Simulation summary

PtSTe (Pm), Se substituting for S (site 3 of 4), 1 in 16
functional: HSE06+D3(BJ)
remark: doubtful: it relaxed to a cell whose proportions differ from the given one's by over 8%
ΔE_sub: 0.0 eV